Calculated properties

compound & space group & method & result \\
\hline
Ba6AsS2I3 & C2/m & r2SCAN+rVV10 & EFG tensor eigenvalue Vzz for As 2.15 ×10²¹ V/m²; EFG asymmetry (As) 0.06; magnitude of the As quadrupole coupling constant 16.2 MHz; highest pure quadrupole resonance frequency of arsenic 8.09 MHz; EFG tensor eigenvalue Vzz for S 0.73 ×10²¹ V/m²; EFG asymmetry (S) 0.02 \\
Ni(UO2)2(AsO4)2·12H2O & P-1, No. 2 & r2SCAN+U+rVV10 & EFG tensor eigenvalue Vzz for Ni 1.55 ×10²¹ V/m²; EFG asymmetry (Ni) 0.79; magnitude of the Ni quadrupole coupling constant 6.07 MHz; highest pure quadrupole resonance frequency of nickel 3.34 MHz; EFG tensor eigenvalue Vzz for As 0.80 ×10²¹ V/m²; EFG asymmetry (As) 0.41 \\
RhAl8 & I4/mmm & r2SCAN & EFG tensor eigenvalue Vzz for Rh 1.65 ×10²¹ V/m²; EFG asymmetry (Rh) 0.00 \\
PtSc6Se3S2 & C2/m, No. 12 & r2SCAN & EFG tensor eigenvalue Vzz for S -0.26 ×10²¹ V/m²; EFG asymmetry (S) 0.05; magnitude of the S quadrupole coupling constant 0.440 MHz; highest pure quadrupole resonance frequency of sulfur 0.220 MHz \\
La2Pd3ZnAl4 & P-4m2 & r2SCAN & EFG tensor eigenvalue Vzz for La 6.70 ×10²¹ V/m²; EFG asymmetry (La) 0.04; magnitude of the La quadrupole coupling constant 33.4 MHz; highest pure quadrupole resonance frequency of lanthanum 7.15 MHz; EFG tensor eigenvalue Vzz for Zn -3.02 ×10²¹ V/m²; EFG asymmetry (Zn) 0.00 \\
RhCuZn2 & I4/mmm, No. 139 & r2SCAN & EFG tensor eigenvalue Vzz for Zn -1.84 ×10²¹ V/m²; EFG asymmetry (Zn) 0.00; magnitude of the Zn quadrupole coupling constant 5.44 MHz; highest pure quadrupole resonance frequency of zinc 1.63 MHz \\
V2Ru3Pt & I41/amd, No. 141 & r2SCAN & EFG tensor eigenvalue Vzz for V -1.21 ×10²¹ V/m²; EFG asymmetry (V) 0.26; magnitude of the V quadrupole coupling constant 1.52 MHz; highest pure quadrupole resonance frequency of vanadium 0.323 MHz \\
Hf3AsP2 & P63/mmc, No. 194 & r2SCAN & EFG tensor eigenvalue Vzz for As -0.33 ×10²¹ V/m²; EFG asymmetry (As) 0.00; magnitude of the As quadrupole coupling constant 2.50 MHz; highest pure quadrupole resonance frequency of arsenic 1.25 MHz; EFG tensor eigenvalue Vzz for P 0.42 ×10²¹ V/m²; EFG asymmetry (P) 0.00 \\
Cu3MgScSe4 & P-43m, No. 215 & r2SCAN & EFG tensor eigenvalue Vzz for Cu 0.40 ×10²¹ V/m²; EFG asymmetry (Cu) 0.00; magnitude of the Cu quadrupole coupling constant 2.13 MHz; highest pure quadrupole resonance frequency of copper 1.07 MHz; EFG tensor eigenvalue Vzz for Mg 0.00 ×10²¹ V/m²; EFG tensor eigenvalue Vzz for Sc 0.00 ×10²¹ V/m² \\
Hf6Sn2As & P-62m & r2SCAN & EFG tensor eigenvalue Vzz for Sn 8.10 ×10²¹ V/m²; EFG asymmetry (Sn) 0.00; EFG tensor eigenvalue Vzz for As -6.46 ×10²¹ V/m²; EFG asymmetry (As) 0.00; magnitude of the As quadrupole coupling constant 48.6 MHz; highest pure quadrupole resonance frequency of arsenic 24.3 MHz \\
(NH4)3Ga2(PO4)3 & C2/c, No. 15 & r2SCAN & EFG tensor eigenvalue Vzz for Ga -1.93 ×10²¹ V/m²; EFG asymmetry (Ga) 0.85; magnitude of the Ga quadrupole coupling constant 7.98 MHz; highest pure quadrupole resonance frequency of gallium 4.44 MHz \\
Y4BiS2 & Cmcm, No. 63 & r2SCAN+rVV10 & EFG tensor eigenvalue Vzz for Bi -33.9 ×10²¹ V/m²; EFG asymmetry (Bi) 0.63; magnitude of the Bi quadrupole coupling constant 346 MHz; highest pure quadrupole resonance frequency of bismuth 55.8 MHz; EFG tensor eigenvalue Vzz for S -1.57 ×10²¹ V/m²; EFG asymmetry (S) 0.94 \\
LiBa2CoH6 & P-3m1, No. 164 & r2SCAN & EFG tensor eigenvalue Vzz for Li -0.183 ×10²¹ V/m²; EFG asymmetry (Li) 0.01; magnitude of the Li quadrupole coupling constant 0.177 MHz; highest pure quadrupole resonance frequency of lithium 0.088 MHz; EFG tensor eigenvalue Vzz for Ba 6.87 ×10²¹ V/m²; EFG asymmetry (Ba) 0.04 \\
Rh2CuSn2 & Pmma, No. 51 & r2SCAN & EFG tensor eigenvalue Vzz for Cu 5.00 ×10²¹ V/m²; EFG asymmetry (Cu) 0.00; magnitude of the Cu quadrupole coupling constant 26.6 MHz; highest pure quadrupole resonance frequency of copper 13.3 MHz \\
C22H18Cr2HgO10 & P-1, No. 2 & r2SCAN+rVV10 & EFG tensor eigenvalue Vzz for Cr -5.03 ×10²¹ V/m²; EFG asymmetry (Cr) 0.95; magnitude of the Cr quadrupole coupling constant 18.2 MHz; highest pure quadrupole resonance frequency of chromium 10.4 MHz \\
La4FeSb2S10 & Pbcm, No. 57 & r2SCAN & EFG tensor eigenvalue Vzz for Fe 14.6 ×10²¹ V/m²; EFG asymmetry (Fe) 0.50 \\
Ba4GdPd3O12 & C2/m, No. 12 & r2SCAN & EFG tensor eigenvalue Vzz for Gd -3.18 ×10²¹ V/m²; EFG asymmetry (Gd) 0.17; magnitude of the Gd quadrupole coupling constant 97.6 MHz; highest pure quadrupole resonance frequency of gadolinium 49.1 MHz \\
LaY4Se6 & Cmcm, No. 63 & r2SCAN+rVV10 & EFG tensor eigenvalue Vzz for La 13.3 ×10²¹ V/m²; EFG asymmetry (La) 0.76; magnitude of the La quadrupole coupling constant 66.0 MHz; highest pure quadrupole resonance frequency of lanthanum 13.3 MHz \\
LaYRh2 & P4/mmm, No. 123 & r2SCAN & EFG tensor eigenvalue Vzz for La -8.99 ×10²¹ V/m²; EFG asymmetry (La) 0.00; magnitude of the La quadrupole coupling constant 44.8 MHz; highest pure quadrupole resonance frequency of lanthanum 9.60 MHz; EFG tensor eigenvalue Vzz for Y 1.01 ×10²¹ V/m²; EFG asymmetry (Y) 0.00 \\
La(SeO4)Cl & C2/m, No. 12 & r2SCAN & EFG tensor eigenvalue Vzz for La -2.54 ×10²¹ V/m²; EFG asymmetry (La) 0.76; magnitude of the La quadrupole coupling constant 12.7 MHz; highest pure quadrupole resonance frequency of lanthanum 2.54 MHz; EFG tensor eigenvalue Vzz for Se 3.71 ×10²¹ V/m²; EFG asymmetry (Se) 0.90 \\
V3MnPd12 & P4/mmm, No. 123 & r2SCAN & EFG tensor eigenvalue Vzz for Mn 0.69 ×10²¹ V/m²; EFG asymmetry (Mn) 0.00; magnitude of the Mn quadrupole coupling constant 5.50 MHz; highest pure quadrupole resonance frequency of manganese 1.65 MHz \\
C16H34N6O4S2 & P-1, No. 2 & r2SCAN+rVV10 & EFG tensor eigenvalue Vzz for S 21.8 ×10²¹ V/m²; EFG asymmetry (S) 0.46; magnitude of the S quadrupole coupling constant 36.7 MHz; highest pure quadrupole resonance frequency of sulfur 19.0 MHz \\
Ca2YbCu2O4Br2 & I4/mmm & r2SCAN+U+rVV10 & EFG tensor eigenvalue Vzz for Ca 0.94 ×10²¹ V/m²; EFG asymmetry (Ca) 0.02; magnitude of the Ca quadrupole coupling constant 0.926 MHz; highest pure quadrupole resonance frequency of calcium 0.198 MHz; EFG tensor eigenvalue Vzz for Cu 3.24 ×10²¹ V/m²; EFG asymmetry (Cu) 0.02 \\
CaMg3Pd & Pnma, No. 62 & r2SCAN & EFG tensor eigenvalue Vzz for Ca 1.96 ×10²¹ V/m²; EFG asymmetry (Ca) 0.59; magnitude of the Ca quadrupole coupling constant 1.93 MHz; highest pure quadrupole resonance frequency of calcium 0.399 MHz; EFG tensor eigenvalue Vzz for Pd -2.86 ×10²¹ V/m²; EFG asymmetry (Pd) 0.14 \\